First-principles data

According to HSE06+D3, ordered Al₀.₆₂₅In₀.₃₇₅Se (No. 8) has a V/N of 27 Å³/atom.

According to GGA-PBEsol, Ga₂AlNAs₂ (No. 8) has a V/N of 18 Å³/atom.

At the rVV10 level, Co₃RhTe₄Br₄ (No. 160) shows a V/N of 25 Å³/atom.

According to PET-OMat-S (machine-learned potential), ZrAuAl₂ (No. 63) has a V/N of 18 Å³/atom.

At the r²SCAN level, AuCu₅AgIn₂ (No. 8) shows a V/N of 15 Å³/atom.

According to GGA-PBEsol, Fr₃KBr₄ (No. 65) has a V/N of 46 Å³/atom.

According to PET-MAD-S 1.6 (machine-learned potential), ZnIr2Pd5 (Imma) has a V/N of 14 Å³/atom.

According to Stillinger-Weber (force field), Cd₂Zn₄STe₅ (No. 8) has a V/N of 29 Å³/atom.